## Sn2ZnO3 [C2/m, monoclinic]
PBEsol results
heat of formation: -1.3 eV/atom